wurtzite magnesium telluride (21$\bar{3}$0) (space group P6$_{3}$mc); DFT (r2SCAN); surface energy: 0.4 J/m2
Ho$_{2}$GeBr$_{2}$ (0001) (space group R$\bar{3}$m); r²SCAN+rVV10; surface energy: 0.1 J/m2
Ca3Al2O6 (space group R3c), (10-14) surface; DFT (r2SCAN) (remark: may be polar); surface energy: 1.6 J/m2
Bi$_{2}$Sn$_{2}$Hg (001) (space group I4/mmm); r²SCAN+rVV10; surface energy: 0.2 J/m2
W$_{3}$Ta (110) (space group Immm); r²SCAN+rVV10; surface energy: 4.2 J/m2
η-Hf$_{3}$N$_{2}$ (01$\bar{1}$8); DFT (r2SCAN); surface energy: 2.2 J/m2
InSbSe$_{3}$ (100) (space group P2$_{1}$/m); r²SCAN+rVV10; surface energy: 0.3 J/m2
CuTiVS4 (space group Pmma), (001) surface; DFT (r2SCAN); surface energy: 0.6 J/m2
Chevrel phase Mo$_{6}$LiSe$_{8}$ (2$\bar{1}$$\bar{1}$3) (space group R$\bar{3}$); DFT (r2SCAN) (remark: perhaps lowered by a distortion); surface energy: 0.4 J/m2
Gd6FeBi2 (space group P-62m), (11-20) surface; DFT (r2SCAN); surface energy: 0.9 J/m2
Sc3AlN2 (space group P63/mmc), (0001) surface; DFT (PBEsol); surface energy: 1.8 J/m2
Zr$_{5}$O$_{2}$ (510) (space group C2/c); DFT (r2SCAN); surface energy: 1.7 J/m2